Computed values

Na₂Zr₂In₂N (P-3m1, No. 164); r2SCAN+rVV10; net spin moment 0.00 μ_B/atom
Zr₂O₂SeS (P4/nmm, No. 129); r2SCAN+rVV10; bulk modulus K 162 GPa
Fe₃V₂O₈(AsO₄) (Cmcm, No. 63), (132) facet; r2SCAN+U; VBM depth below vacuum 7.96 eV
Y₂GeSe (R-3m, No. 166); DFT-HSE06; ΔH_f -1.58 eV/atom
Ba3AlO3NHF (P212121), (010) surface; r2SCAN+rVV10; semilocal EA -1.03 eV; E_vac − E_VBM (semilocal DFT) 3.03 eV
Li₂CdSiSe₄ (Pnma, No. 62); DFT-r2SCAN; average volume per atom 24.8 Å3/atom
TeF₆ (tellurium hexafluoride) (R-3, No. 148); optB86b-vdW; net spin moment 0.00 μ_B/atom
CaSi4O9 (P321); DFT-HSE06; theoretical band gap E_g 6.65 eV
Sr₃LaSc₈O₁₆ (Pm, No. 6); DFT-r2SCAN; average volume per atom 12.5 Å3/atom
KHfTa₁₆Bi₂ (P4mm, No. 99); r2SCAN+rVV10; net spin moment 0.00 μ_B/atom
V₅GaC₂ (Immm, No. 71); DFT-r2SCAN; bulk modulus K 230 GPa
Pd3B (Cmcm); DFT-r2SCAN; net spin moment 0.00 μ_B/atom
KBiO₃ (potassium bismuthate) (R-3, No. 148); the study of doping limits (r2SCAN, against HSE06's band edges); lowest Fermi level attainable by p-type doping, referenced to the VBM 1.91 eV; depth of the n-type pinning level below the bottom of the conduction band -1.51 eV
IrVO₄ (P2₁/c, No. 14); DFT-HSE06; net spin moment 0.00 μ_B/atom
KNa₃Pt₄As₄S₈(001) slab (P1, No. 1), against: InP; r2SCAN+rVV10 (remark: from the mean of two faces 0.4 eV apart); E_vac − E_VBM (semilocal DFT) 4.73 eV; semilocal EA 2.82 eV
Hg₃Zn₂Be₅Te₁₀ (I-42d, No. 122); DFT-r2SCAN; ΔH_f -0.39 eV/atom